trigonal RbGa(HPO3)2 (No. 164) by r²SCAN -> density 3.03 g/cm³, energy above competing phases 63 meV/atom, cohesive energy 4.55 eV/atom